When a surface Ir atom (bonded to 9 Ir, and to F of the adsorbate; 1.2 Å below the adsorbate-free surface's top heavy atom; one of 3 alike) beside reacted ClF3 (split into Cl (on Ir) and 3 × F (on Ir)) on Ir(111), with a quarter layer of O in fcc hollows (2×2) (coverage 0.98 per nm²) is calculated with RPBE ΔSCF on r²SCAN+rVV10 geometries (remark: its lab check passed, but had no case like this; other products may be lower), the BE(Ir 4f7/2) relative to the Fermi edge with single-line experimental calibration is 60.81 eV and the ΔEB(Ir 4f7/2) relative to the substrate line is 0.01 eV.